Ru(acac)(CO)2 adsorbed on Ru(0001) precovered with 15.7 Si per nm², 1.59 nm² cell, acac: acetylacetonate by optB88-vdW//rev-vdW-DF2 (remark: the same calculation in rev-vdW-DF2 missed its lab check on clean surfaces; the search may have missed a lower arrangement of the layer) -> E_f (vs. Ru(s), CH₄(g), H₂O(g), H₂(g)) 5.96 eV
Cu(P(CH3)3)Cp adsorbed on Cu(111) by rev-vdW-DF2 (remark: this method missed its lab check) -> formation energy (against Cu(P(CH3)3)Cp(g)) -1.20 eV, E_f (vs. Cu(s), CH₄(g), PH₃(g), H₂(g)) 6.50 eV
interstitial O₂ in low-density a-InGaZnO₄ (4.75 g/cm³), at a site beside a void where it rests at charge 0 as a triplet O2 molecule, with O bonded to no metal, and O bonded to Zn at 2.49 Å, Fermi level at the conduction band minimum, against O2 gas by r²SCAN (remark: a learned potential made the glass; not checked against measurements, and a related check on crystals missed; without dispersion; one site in one model) -> formation energy at charge 0 -0.20 eV, formation energy at charge -1 -0.59 eV, formation energy at charge -2 -0.36 eV
cyclo[CH2CH2CHCHCH] adsorbed on Sc/Si-terminated ScSi(010) (axes c < a < b) by r2SCAN+rVV10//rev-vdW-DF2 (remark: the same calculation in rev-vdW-DF2 missed its lab check) -> formation energy referenced to gas-phase CH₄ and H₂ 4.69 eV
Cp adsorbed on Si-terminated NbSi2(10-12) by r2SCAN+rVV10//rev-vdW-DF2 (remark: the same calculation in rev-vdW-DF2 missed its lab check) -> formation energy referenced to gas-phase CH₄ and H₂ 5.72 eV
cyclo-C(CHC)CCHCHCH_ads at the Rh(211) surface by rev-vdW-DF2 (remark: this method missed its lab check) -> formation energy referenced to gas-phase CH₄ and H₂ 6.56 eV
CH₃N(CH₂)CH₃ on Al/Ni-terminated NiAl(110) by rev-vdW-DF2 (remark: this method missed its lab check) -> energy of formation from CH₄(g), NH₃(g) and H₂(g) 2.40 eV
Mo(CH₂CHCH₂)(CO)₂/Mo(111) by r2SCAN+rVV10//rev-vdW-DF2 (remark: the same calculation in rev-vdW-DF2 missed its lab check) -> E_f (vs. Mo(s), CH₄(g), H₂O(g), H₂(g)) 3.40 eV